DFT results

At the HISS level, In substituting for Ge in Cu2GeS3 (space group Imm2) (1 in 5) shows an electronic density of states near the Fermi level (within about 0.4 eV) of 0.156 states/eV per atom.
At the OFR2 level, a Si substitutional on In (next to 2 Ga and 10 In) in monoclinic GaIn₆ (space group No. 12) (substitution level 1/24) (remark: doubtful) shows an electronic density of states near the Fermi level (within about 0.4 eV) of 0.419 states/eV per atom.